Computed values

SrGeIrO5 in C2/c by DFT-r2SCAN => nearest neighbours (Ge–O) 1.75 Å, nearest neighbours (Ir–O) 1.91 Å, nearest neighbours (Sr–O) 2.48 Å
orthorhombic UIr in Cmcm, No. 63 by DFT-r2SCAN => nearest neighbours (U–Ir) 2.82 Å
triclinic K2Mn(SO4)2·2H2O in P-1, No. 2 by r²SCAN+U => nearest neighbours (H–O) 0.97 Å, nearest neighbours (S–O) 1.47 Å, nearest neighbours (Mn–O) 2.16 Å, nearest neighbours (K–O) 2.73 Å
monoclinic SrZn2N2 in C2/m, No. 12 by DFT-r2SCAN => nearest neighbours (Zn–N) 2.01 Å, nearest neighbours (Sr–N) 2.62 Å
tetragonal La2MgAu3Ga4 in P-4m2, No. 115 by DFT-r2SCAN => nearest neighbours (Au–Ga) 2.53 Å, nearest neighbours (Mg–Ga) 2.69 Å, nearest neighbours (La–Ga) 3.34 Å
tetragonal CaAg2BiSb in P4/nmm, No. 129 by r²SCAN+rVV10 => nearest neighbours (Ag–Sb) 2.63 Å, nearest neighbours (Ag–Bi) 2.95 Å, nearest neighbours (Ca–Sb) 3.40 Å
monoclinic Li3Sc2US6 in C2/m, No. 12 by DFT-r2SCAN => nearest neighbours (Li–S) 2.57 Å, nearest neighbours (Sc–S) 2.61 Å, nearest neighbours (U–S) 2.75 Å
orthorhombic Rb2CaCuCl5 in Cmc2_1, No. 36 by r²SCAN+rVV10 => nearest neighbours (Cu–Cl) 2.25 Å, nearest neighbours (Ca–Cl) 2.67 Å, nearest neighbours (Rb–Cl) 3.15 Å
Bi12SbO20 in I23 by DFT-r2SCAN => nearest neighbours (Sb–O) 1.90 Å, nearest neighbours (Bi–O) 2.10 Å
monoclinic Fe5Ge3 in C2/c, No. 15 by DFT-r2SCAN => nearest neighbours (Fe–Ge) 2.42 Å, nearest neighbours (Fe–Fe) 2.49 Å
monoclinic SnGe2Te4 in C2/m, No. 12 by r²SCAN+rVV10 => nearest neighbours (Ge–Te) 2.82 Å, nearest neighbours (Sn–Te) 3.01 Å
tetragonal La4Mg3Ag in P4/mmm, No. 123 by DFT-r2SCAN => nearest neighbours (La–Ag) 3.33 Å, nearest neighbours (La–Mg) 3.41 Å
rhombohedral AgRu3O12 in R3c, No. 161 by DFT-r2SCAN => nearest neighbours (Ru–O) 1.69 Å, nearest neighbours (Ag–O) 2.28 Å
CsErCdSe3 in Cmcm by r²SCAN+rVV10 => nearest neighbours (Cd–Se) 2.59 Å, nearest neighbours (Er–Se) 2.87 Å, nearest neighbours (Cs–Se) 3.60 Å
orthorhombic Y5GaBi2 in Pnma, No. 62 by r²SCAN+rVV10 => nearest neighbours (Y–Ga) 2.89 Å, nearest neighbours (Y–Bi) 3.17 Å
monoclinic Ba3Zn2Si4 in C2/m, No. 12 by DFT-r2SCAN => nearest neighbours (Si–Si) 2.43 Å, nearest neighbours (Zn–Si) 2.43 Å, nearest neighbours (Ba–Zn) 3.44 Å, nearest neighbours (Ba–Si) 3.49 Å
cubic Sc6Mg2CO in Fm-3m, No. 225 by DFT-r2SCAN => nearest neighbours (Sc–C) 2.26 Å, nearest neighbours (Sc–O) 2.29 Å, nearest neighbours (Sc–Mg) 3.22 Å
hexagonal YNi3B2 in P6/mmm, No. 191 by DFT-r2SCAN => nearest neighbours (Ni–B) 2.11 Å, nearest neighbours (Y–B) 2.86 Å
monoclinic RbPuP2S7 in P2_1/c, No. 14 by DFT-r2SCAN => nearest neighbours (P–S) 2.01 Å, nearest neighbours (Pu–S) 2.88 Å, nearest neighbours (Rb–S) 3.38 Å
monoclinic Ba6AsP2S in P2_1/c, No. 14 by r²SCAN+rVV10 => nearest neighbours (Ba–S) 3.05 Å, nearest neighbours (Ba–As) 3.14 Å, nearest neighbours (Ba–P) 3.26 Å
Rb3La2PuO6 in C2/m by r²SCAN+U => nearest neighbours (Pu–O) 2.40 Å, nearest neighbours (La–O) 2.46 Å, nearest neighbours (Rb–O) 2.96 Å
triclinic C5H10N2O7P2 in P-1, No. 2 by r²SCAN+rVV10 => nearest neighbours (H–O) 0.99 Å, nearest neighbours (H–N) 1.04 Å, nearest neighbours (C–H) 1.08 Å, nearest neighbours (C–N) 1.33 Å, nearest neighbours (C–O) 1.42 Å, nearest neighbours (P–O) 1.49 Å
monoclinic Ca3Ga2Sn4 in C2/m, No. 12 by DFT-r2SCAN => nearest neighbours (Ga–Sn) 2.73 Å, nearest neighbours (Ca–Ga) 3.15 Å, nearest neighbours (Ca–Sn) 3.23 Å
tetragonal MgIrIn in P4_2/mmc, No. 131 by DFT-r2SCAN => nearest neighbours (Ir–In) 2.71 Å, nearest neighbours (Mg–Ir) 2.71 Å